First-principles data

We ran DFT-HSE06 on a C–Be defect pair (CB–BeB) in boron nitride (BN) (space group No. 216) (in its lowest form at each charge) (remark: the pair may not be bound; not checked against measurements) and found that its E_f(strained) − E_f(unstrained) for q = -2 at EF = E_VBM, hydrostatic ΔV/V0 = +1.5% is -251 meV, its E_form(ε = -1%) − E_form(ε = 0), uniaxial σ ∥ [110], q = -2, EF = EV, lowest-energy orientation is -85 meV and its E_form(ε = +1%) − E_form(ε = 0), uniaxial σ ∥ [110], q = -2, EF = EV, lowest-energy orientation is -298 meV.